compound, case, method, remark, QCC C_Q for Zn-67 [MHz]
low-density a-InGaZnO₄ model with ρ = 5.53 g·cm⁻³, "Zn atom (bonded to 4 O at 1.87 to 2.04 Å), defect-free, quenched sample 3", r2SCAN with semicore states, such values missed their lab check; a learned potential made the glass, 29.4